First-principles data

With HSE06 ΔSCF on r²SCAN+rVV10 geometries, we obtain for an F atom (bonded to C; F-C 1.30 Å; one of 2 alike) of intact adsorbed hexafluorobutadiene on bare AlN (10-10) substrate (coverage 1.08 × 10¹⁴ cm⁻²) (remark: not checked against measurements; at best metastable, as a reacted form is lower) a core-level F 1s binding-energy shift (relative to F bonded to C in gaseous C4F6, F-C 1.31 Å) of -1.28 eV.